Computed values

Ti$_{3}$CN$_{2}$ in P$\bar{3}$m1, neutral C-site vacancy, 24-atom cell / DFT (r2SCAN) / DOS near E$_{F}$ (about ±0.4 eV) 0.374 states/eV per atom
CoNi$_{3}$B$_{2}$ in Fmm2 / LDA (VWN) / DOS near E$_{F}$ (about ±0.4 eV) 0.817 states/eV per atom / spin polarization near E$_{F}$ -5.66 % / largest local spin magnetic moment μ$_{spin}$ 0.216 μB
TiMoS4 in P-6m2, Sb substituting for S (next to 3 Mo), 1 in 16 / r2SCAN+D3(BJ) / DOS near E$_{F}$ (about ±0.4 eV) 0.415 states/eV per atom
NbWMoC$_{3}$ in P3m1 / rev-vdW-DF2 / DOS near E$_{F}$ (about ±0.4 eV) 0.376 states/eV per atom